crystal & case & functional & remark & result \\
\hline
amorphous In-Ga-Zn oxide (In:Ga:Zn = 2:1:1) & In atom (bonded to 6 O; 3.49 Å from the defect) at interstitial H (charge +1; as a hydroxyl; nearest metals Zn at 2.4 Å, Ga at 2.5 Å, In at 2.7 Å, Zn at 2.8 Å and Ga at 3.1 Å) & LAK on r²SCAN geometries & such values missed their lab check, which had only other elements; a learned potential made the glass & ¹¹⁵In quadrupole coupling C_Q (eQV_zz/h) 236 MHz \\
amorphous In-Zn oxide (In:Zn = 2:1) & In atom (with a share of the trapped electrons; neighbours O at 2.16, 2.17 and 2.20 Å; nearest metal In at 3.33 Å; 1.71 Å from the defect) at an O vacancy (charge 0; the missing O was bonded to 3 In; nearest metals In at 1.7 Å, In at 1.8 Å, In at 2.8 Å, In at 3.3 Å and In at 3.7 Å) & DFT-r2SCAN & such values missed their lab check, which had only other elements; a learned potential made the glass & ¹¹⁵In quadrupole coupling C_Q (eQV_zz/h) -150 MHz; electric-field-gradient (EFG) asymmetry η 0.62 \\
amorphous In-Zn oxide (In:Zn = 5:1) & In atom (bonded to 5 O and 1 H; to 6 O without the defect; 2.03 Å from the defect) at an O vacancy holding one H (charge +1; as H on metal; the missing O was bonded to 4 In; nearest metals In at 2.0 Å, In at 2.2 Å, In at 2.8 Å, In at 3.0 Å and In at 3.6 Å) & LAK on r²SCAN geometries & such values missed their lab check, which had only other elements; a learned potential made the glass & ¹¹⁵In quadrupole coupling C_Q (eQV_zz/h) 59 MHz \\
low-density amorphous InGaZnO₄ (5.53 g/cm³) & In atom (bonded to 5 O; 3.31 Å from the defect) at an O vacancy (charge +2; the missing O was bonded to 1 In and 2 Ga; nearest metals In at 2.1 Å, Ga at 2.6 Å, Ga at 2.6 Å, In at 3.3 Å and Zn at 3.4 Å) & LAK on r²SCAN geometries & such values missed their lab check, which had only other elements; a learned potential made the glass & ¹¹⁵In quadrupole coupling C_Q (eQV_zz/h) 322 MHz \\
amorphous In-Ga-Zn oxide (In:Ga:Zn = 2:2:1) & In atom (bonded to 5 O; to 4 O without the defect; 3.89 Å from the defect) at interstitial H (charge -1; as H on metal; nearest metals Ga at 1.5 Å, Ga at 2.5 Å, In at 2.6 Å, In at 3.0 Å and In at 3.1 Å) & HSE06 on r²SCAN geometries & such values missed their lab check, which had only other elements; a learned potential made the glass; usually not the lowest form at this charge; includes a lasting rearrangement of the glass & ¹¹⁵In quadrupole coupling C_Q (eQV_zz/h) -239 MHz \\
amorphous indium gallium zinc oxide with an atomic ratio of In:Ga:Zn = 1:3:6 & In atom (bonded to 6 O; 3.78 Å from the defect) at an O vacancy holding one H (charge -1; as H on metal; the missing O was bonded to 1 In, 1 Ga and 2 Zn; nearest metals Ga at 1.9 Å, Zn at 2.0 Å, Zn at 2.3 Å, In at 2.9 Å and Zn at 3.5 Å) & DFT-r2SCAN & such values missed their lab check, which had only other elements; a learned potential made the glass; it may ionize in a larger cell; metals trap two of the electrons, and in HSE06 such forms are almost never as stable as charge +1; the sign means little, as η is near 1 & ¹¹⁵In quadrupole coupling C_Q (eQV_zz/h) 193 MHz; electric-field-gradient (EFG) asymmetry η 0.96 \\
amorphous indium gallium zinc oxide with an atomic ratio of In:Ga:Zn = 1:2:1 & In atom (bonded to 6 O at 2.03 to 2.58 Å), defect-free, melt-quenched sample 3 & LAK on r²SCAN geometries & such values missed their lab check, which had only other elements; a learned potential made the glass; the sign means little, as η is near 1 & ¹¹⁵In quadrupole coupling C_Q (eQV_zz/h) 309 MHz \\
amorphous indium gallium zinc oxide with an atomic ratio of In:Ga:Zn = 1:1:2 & In atom (bonded to 4 O; 3.82 Å from the defect) at an O vacancy (charge +2; the missing O was bonded to 2 Ga and 1 Zn; nearest metals Ga at 2.1 Å, Zn at 2.4 Å, Zn at 3.1 Å, Ga at 3.2 Å and Zn at 3.5 Å) & LAK on r²SCAN geometries & such values missed their lab check, which had only other elements; a learned potential made the glass & ¹¹⁵In quadrupole coupling C_Q (eQV_zz/h) -140 MHz \\
amorphous In-Ga-Zn oxide (In:Ga:Zn = 4:2:3) & In atom (bonded to 6 O; to 5 O without the defect; 3.93 Å from the defect) at interstitial H (charge -1; as H on metal; nearest metals In at 1.9 Å, Ga at 2.0 Å, Ga at 2.1 Å, Ga at 2.8 Å and Zn at 3.4 Å) & LAK on r²SCAN geometries & such values missed their lab check, which had only other elements; a learned potential made the glass; usually not the lowest form at this charge & ¹¹⁵In quadrupole coupling C_Q (eQV_zz/h) 243 MHz \\
a-In₂O₃ & In atom (bonded to 5 O; 3.10 Å from the defect) at interstitial H (charge +1; as a hydroxyl; nearest metals In at 2.6 Å, In at 2.6 Å, In at 2.6 Å, In at 3.1 Å and In at 3.5 Å) & HSE06 on r²SCAN geometries & such values missed their lab check, which had only other elements; a learned potential made the glass & ¹¹⁵In quadrupole coupling C_Q (eQV_zz/h) 229 MHz \\
amorphous indium gallium zinc oxide with an atomic ratio of In:Ga:Zn = 1:3:2 & In atom (bonded to 5 O and 1 H; to 6 O without the defect; 1.89 Å from the defect) at an O vacancy holding one H (charge -1; as H on metal; the missing O was bonded to 1 In, 1 Ga and 2 Zn; nearest metals Zn at 1.4 Å, Ga at 1.6 Å, Zn at 2.3 Å, In at 2.4 Å and Ga at 3.4 Å) & DFT-r2SCAN & such values missed their lab check, which had only other elements; a learned potential made the glass; it may ionize in a larger cell; metals trap two of the electrons, and in HSE06 such forms are almost never as stable as charge +1 & ¹¹⁵In quadrupole coupling C_Q (eQV_zz/h) -159 MHz; electric-field-gradient (EFG) asymmetry η 0.47 \\
amorphous InGaO_x (In/Ga = 3/1) & In atom (bonded to 6 O; 2.56 Å from the defect) at interstitial H (charge +1; as a hydroxyl; nearest metals Ga at 2.3 Å, In at 2.6 Å, In at 2.8 Å, In at 3.0 Å and In at 3.0 Å) & HSE06 on r²SCAN geometries & such values missed their lab check, which had only other elements; a learned potential made the glass & ¹¹⁵In quadrupole coupling C_Q (eQV_zz/h) -198 MHz \\
amorphous In-Ga-Zn oxide (In:Ga:Zn = 3:1:2) & In atom (bonded to 6 O at 2.08 to 2.48 Å), defect-free, quenched sample 2 & HSE06 on r²SCAN geometries & such values missed their lab check, which had only other elements; a learned potential made the glass & ¹¹⁵In quadrupole coupling C_Q (eQV_zz/h) -193 MHz \\
amorphous indium gallium zinc oxide with an atomic ratio of In:Ga:Zn = 2:1:2 & In atom (with a share of the trapped electrons; neighbours O at 2.15, 2.19, 2.32, 2.44 and 2.61 Å; nearest metal In at 2.83 Å; 2.63 Å from the defect) at interstitial H (charge -1; as a hydroxyl; nearest metals Ga at 2.3 Å, In at 2.4 Å, In at 2.6 Å, Zn at 2.7 Å and In at 2.9 Å) & DFT-r2SCAN & such values missed their lab check, which had only other elements; a learned potential made the glass; metals trap two of the electrons, and in HSE06 such forms are almost never as stable as charge +1 & ¹¹⁵In quadrupole coupling C_Q (eQV_zz/h) -381 MHz; electric-field-gradient (EFG) asymmetry η 0.56 \\
amorphous In-Ga-Zn oxide (In:Ga:Zn = 10:1:1) & In atom (bonded to 5 O; 3.18 Å from the defect) at an O vacancy (charge 0; the missing O was bonded to 3 In; nearest metals In at 1.8 Å, In at 1.8 Å, In at 3.0 Å, In at 3.2 Å and In at 3.5 Å) & LAK on r²SCAN geometries & such values missed their lab check, which had only other elements; a learned potential made the glass & ¹¹⁵In quadrupole coupling C_Q (eQV_zz/h) 172 MHz \\
amorphous In-Ga-Zn oxide (In:Ga:Zn = 2:3:1) & In atom (bonded to 6 O; 3.37 Å from the defect) at interstitial H (charge +1; as a hydroxyl; nearest metals Ga at 2.4 Å, Ga at 2.7 Å, In at 2.7 Å, Zn at 2.8 Å and Ga at 2.9 Å) & HSE06 on r²SCAN geometries & such values missed their lab check, which had only other elements; a learned potential made the glass & ¹¹⁵In quadrupole coupling C_Q (eQV_zz/h) 114 MHz \\
amorphous indium gallium zinc oxide with an atomic ratio of In:Ga:Zn = 1:4:1 & In atom (bonded to 5 O; to 6 O without the defect; 3.66 Å from the defect) at interstitial H (charge -1; as H on metal; nearest metals Ga at 1.5 Å, Zn at 1.7 Å, Ga at 2.9 Å, Ga at 3.3 Å and Ga at 3.4 Å) & DFT-r2SCAN & such values missed their lab check, which had only other elements; a learned potential made the glass; usually not the lowest form at this charge & ¹¹⁵In quadrupole coupling C_Q (eQV_zz/h) -102 MHz; electric-field-gradient (EFG) asymmetry η 0.49 \\
amorphous indium gallium zinc oxide with an atomic ratio of In:Ga:Zn = 4:1:1 & In atom (bonded to 6 O; 3.88 Å from the defect) at an O vacancy holding two H (charge 0; as two H on metals; the missing O was bonded to 2 In, 1 Ga and 1 Zn; nearest metals Ga at 2.0 Å, In at 2.4 Å, Zn at 2.4 Å, In at 2.5 Å and In at 3.2 Å) & DFT-r2SCAN & such values missed their lab check, which had only other elements; a learned potential made the glass & ¹¹⁵In quadrupole coupling C_Q (eQV_zz/h) 136 MHz; electric-field-gradient (EFG) asymmetry η 0.69 \\
amorphous In-Ga-Zn oxide (In:Ga:Zn = 5:1:6) & In atom (bonded to 5 O; 3.91 Å from the defect) at an O vacancy holding one H (charge +1; as H on metal; the missing O was bonded to 2 In and 2 Zn; nearest metals Zn at 1.9 Å, In at 2.0 Å, In at 2.2 Å, Zn at 2.4 Å and Zn at 3.0 Å) & HSE06 on r²SCAN geometries & such values missed their lab check, which had only other elements; a learned potential made the glass & ¹¹⁵In quadrupole coupling C_Q (eQV_zz/h) -337 MHz \\
amorphous InGaO_x (In/Ga = 1/5) & In atom (bonded to 6 O; 2.75 Å from the defect) at interstitial H (charge +1; as a hydroxyl; nearest metals Ga at 2.4 Å, Ga at 2.6 Å, In at 2.7 Å, Ga at 2.9 Å and Ga at 3.6 Å) & LAK on r²SCAN geometries & such values missed their lab check, which had only other elements; a learned potential made the glass; the sign means little, as η is near 1 & ¹¹⁵In quadrupole coupling C_Q (eQV_zz/h) -209 MHz \\
amorphous InGaO_x (In/Ga = 1/1) & In atom (bonded to 6 O at 2.03 to 2.31 Å), defect-free, melt-quenched sample 3 & r²SCAN with semicore states & such values missed their lab check, which had only other elements; a learned potential made the glass & ¹¹⁵In quadrupole coupling C_Q (eQV_zz/h) -240 MHz \\
amorphous InZnO_x (In/Zn = 1/3) & In atom (neighbours O at 2.09, 2.13, 2.19, 2.20 and 2.28 Å; H at 2.00 Å; nearest metal Zn at 2.82 Å; 2.0 Å from the defect) at interstitial H (charge -1; as H on metal; nearest metals In at 2.0 Å, In at 2.1 Å, Zn at 2.4 Å, Zn at 2.6 Å and Zn at 2.7 Å) & LAK on r²SCAN geometries & such values missed their lab check, which had only other elements; a learned potential made the glass; usually not the lowest form at this charge & ¹¹⁵In quadrupole coupling C_Q (eQV_zz/h) 123 MHz; electric-field-gradient (EFG) asymmetry η 0.62 \\